Simulation summary

a hydrogen-like model (on r2SCAN's band mass) predicts that an In-for-Zn substitution (In_Zn) in ZnGeO3 (C2/c, No. 15) (remark: a hydrogen-like estimate) has a dopant donor level below the CBM (HSE06) of 0.04 eV and a min(E_T − E_V, E_C − E_T) for the deepest defect level in HSE06 of 0.04 eV.